With PBEsol, we obtain for the (11-20) surface plane of Pt2NiSi4 (#166) (thickness t = 5.7 Å) a calculated band gap of 0.00 eV. Calculations on the (100) surface of HfPt7 (I4/mmm) (7.9 Å film) with r2SCAN+SOC yield a calculated band gap of 0.00 eV. With HSE06, we obtain for MgCd2Te3 (Cmc21) a calculated band gap of 2.08 eV. With HSE03, we obtain for InGa2As2Sb (Imm2) a calculated band gap of 0.19 eV.